Calculated properties

With PET-OMat-S (machine-learned potential), we obtain for TiRu$_2$Ga in Fm$\bar{3}$m, no. 225 (using the TiCo$_2$Ga cell parameters) a bulk modulus B of 379 GPa. Calculations on BeCd$_5$Te$_6$ in P3m1, no. 156 with SevenNet-l3i5 (machine-learned potential) yield an enthalpy of formation of -0.4 eV per atom. With RPA@r²SCAN, we obtain for CrMoP$_2$ in P$\bar{3}$m1, no. 164 a relative energy taking the P$\bar{6}$m2 atomic ordering with 12% unlike-species pairs as zero of -3.720 meV/atom. With DFT (r2SCAN), we obtain for ZrWGe in I4/mmm, no. 139 an atomic volume of 18 Å^3/atom. With DFT (r2SCAN), we obtain for ordered Sn$_{0.25}$Si$_{0.75}$O$_2$ in C2, no. 5 ((001) biaxial strain, ε$_∥$ = +4.5%, ε$_⊥$ = 0) a CBM effective mass of 0.78 m_e. Calculations on LaFCl$_2$ in P6$_3$/mmc, no. 194 with DFT (r2SCAN) yield a calculated E$_g$ of 5.2 eV. With DFT (PBEsol), we obtain for TiFe$_4$In in F$\bar{4}$3m, no. 216 (remark: doubtful; without LO-TO splitting) a top zone-centre optical mode of 367 1/cm. Calculations on PdNiCu3 in C2/c with DFT (PBEsol) yield an enthalpy of formation of 0.0 eV per atom. Calculations on Ga$_6$TeSe$_2$S$_3$ in P3m1, no. 156 (+1.5% axial strain in the [1$\bar{1}$00] direction) with HSE06+D3 yield a mean transverse normal strain of -0.356 %. With DFT (r2SCAN), we obtain for CuZnGaSe$_3$ in P1, no. 1 (Cm chemical order, 71% hetero-pairs) a calculated E$_g$ of 0.4 eV. Calculations on Ca$_3$P$_2$ in P6$_3$/mmc, no. 194 with DFT (PBEsol) yield a hole conductivity effective mass (directional harmonic mean) of 1.436 m_e and a median photon energy of the optical transitions of 3.863 eV. Calculations on Mo$_2$IrNiSi$_2$ in F$\bar{4}$3m, no. 216 (P = 2 GPa) with DFT (r2SCAN) yield an atomic volume of 15 Å^3/atom. Calculations on HfPd$_5$Al$_4$ in P4/mmm, no. 123 with rev-vdW-DF2 yield an average DOS within approximately ±0.2 eV of the Fermi level of 0.502 states/eV per atom. Calculations on PtTi in P2$_1$3, no. 198 (using the PtAl cell parameters) with PET-OMat-S (machine-learned potential) yield a VRH shear modulus G of 24.97 GPa, a VRH-averaged elastic modulus E of 72.57 GPa, an elastic tensor component C$_{11}$ of 302.5 GPa, an elastic tensor component C$_{12}$ of 234.8 GPa, an elastic tensor component C$_{44}$ of 20.33 GPa and a ν$_{VRH}$ of 0.453. With DFT (r2SCAN), we obtain for MoW3Co8 in P-4m2 an enthalpy of formation of 0.1 eV per atom. Calculations on RuGe$_2$ in I4/mcm, no. 140 with hybrid DFT (HSE06) yield an atomic volume of 15 Å^3/atom. With DFT (r2SCAN), we obtain for LuTaSe$_4$ in P2/c, no. 13 an atomic volume of 25 Å^3/atom. Calculations on BaOsF$_6$ in R$\bar{3}$m, no. 166 (P = 10 GPa) with PBEsol+SOC yield a magnetic moment of 0.2 μB per atom. With PET-OMat-S (machine-learned potential), we obtain for Ag$_4$Pt$_4$Bi in I4/mmm, no. 139 an elastic tensor component C$_{44}$ of 36.27 GPa, a ν$_{VRH}$ of 0.385, a polycrystalline P-wave velocity of 3.347 km s⁻¹, a transverse wave speed c$_T$ in a polycrystalline solid of 1.446 km s⁻¹ and a Debye temperature (elastic) of 186.8 K. With HSE06+D3(BJ), we obtain for C4H5N3Se5 in P-1 a calculated smallest direct gap of 1.942 eV. With PET-OMat-S (machine-learned potential), we obtain for ordered TiCoSi$_{0.5}$Ge$_{0.5}$ in Pmc2$_1$, no. 26 (Pmc21 chemical order, 67% hetero-pairs) a relative energy taking the Pmc21 atomic ordering with 25% unlike-species pairs as zero of -1.619 meV/atom. With HISS, we obtain for Pt3SSe3Te2 in Cm an average DOS within approximately ±0.2 eV of the Fermi level of 0.157 states/eV per atom. Calculations on Ni2FeTaO6 in R3 with LAK (remark: doubtful: it includes the strain energy of another functional's geometry) yield an enthalpy of formation of -2.2 eV per atom. With hybrid DFT (HSE06), we obtain for Na2LiCoH6 in P-3m1 an atomic volume of 10 Å^3/atom.